First-principles data

We ran r²SCAN on Ag3F3NiSe [No. 173] and found that its magnetic moment per atom is 0.25 μB/atom. We ran r²SCAN on monoclinic europium orthoniobate (remark: the magnetic order is undecided) and found that its magnetic moment per atom is 1.00 μB/atom. When LaPtSn [No. 109] is calculated with r²SCAN, the magnetic moment per atom is 0.00 μB/atom. When Rb2NiMnCl6 [P4/mmm] is calculated with r2SCAN+U, the magnetic moment per atom is 0.00 μB/atom. When Co3Nb3Sb4 [No. 220] is calculated with r2SCAN+rVV10, the magnetic moment per atom is 0.00 μB/atom. When LuNi2 [No. 74] is calculated with r²SCAN, the magnetic moment per atom is 0.16 μB/atom. When AsTeZr2 [No. 194] is calculated with r²SCAN, the magnetic moment per atom is 0.00 μB/atom. We ran r²SCAN on Na3AgSe2 [R-3c] and found that its magnetic moment per atom is 0.00 μB/atom. When C3K2O7 [No. 4] is calculated with r²SCAN, the magnetic moment per atom is 0.00 μB/atom. We ran r²SCAN on B16Sc7Zr6 [No. 166] (remark: the magnetic order is undecided) and found that its magnetic moment per atom is 0.09 μB/atom. When Cu2ZnSiS4 (copper zinc silicon sulfide) [No. 31] is calculated with r2SCANh, the magnetic moment per atom is 0.00 μB/atom. When BaSb2Sr2 [No. 164] is calculated with r²SCAN, the magnetic moment per atom is 0.00 μB/atom. We ran r2SCAN+rVV10 on Bi2HfO4Se [No. 123] and found that its magnetic moment per atom is 0.00 μB/atom. When As4Li9V [No. 35] is calculated with GGA-PBE, the magnetic moment per atom is 0.14 μB/atom. When BrClEu [No. 62] is calculated with GGA-PBE, the magnetic moment per atom is 2.33 μB/atom. When Te2Cl (ditellurium chloride) [No. 69] is calculated with r2SCAN+D4, the magnetic moment per atom is 0.00 μB/atom. When TlAl2AsO6 [Cmcm] is calculated with r2SCAN+rVV10, the magnetic moment per atom is 0.00 μB/atom. When ZrPdSi [Pnma] is calculated with GGA-PBE, the magnetic moment per atom is 0.00 μB/atom. When As3CeLa2 [No. 139] is calculated with r²SCAN (remark: the magnetic order is undecided), the magnetic moment per atom is 0.16 μB/atom. When K4CdP2 [R-3m] is calculated with r2SCAN+rVV10, the magnetic moment per atom is 0.00 μB/atom. We ran r2SCAN+U on Ni2O12Sr7 [No. 155] and found that its magnetic moment per atom is 0.10 μB/atom. When MgMn6Sn4Zn2 [No. 38] is calculated with r²SCAN (remark: the magnetic order is undecided), the magnetic moment per atom is 0.00 μB/atom. When Hf3Ir3B2As [P-6] is calculated with r²SCAN, the magnetic moment per atom is 0.00 μB/atom. When BaN2O3SrZr2 [No. 129] is calculated with GGA-PBEsol, the magnetic moment per atom is 0.00 μB/atom. When BiCe2GaIn4 [No. 139] is calculated with r²SCAN, the magnetic moment per atom is 0.00 μB/atom. When BaCuSi2O6 [P4/mmm] is calculated with r2SCAN+rVV10, the magnetic moment per atom is 0.00 μB/atom. We ran GGA-PBE on Ba3Mn(CN)3 [P63/m] and found that its magnetic moment per atom is 0.00 μB/atom. When KAgI2 [Pna21] is calculated with r2SCAN+rVV10, the magnetic moment per atom is 0.00 μB/atom. When RbCo2F6 [P4/nmm] is calculated with r2SCAN+U, the magnetic moment per atom is 0.11 μB/atom. We ran r2SCAN+U on O7P2VZn [No. 14] and found that its magnetic moment per atom is 0.00 μB/atom. When PrOs2Si2 [I4/mmm] is calculated with GGA-PBE (remark: 4f moments left out), the magnetic moment per atom is 0.00 μB/atom. When Au3Cs2Rb [No. 164] is calculated with r²SCAN, the magnetic moment per atom is 0.00 μB/atom.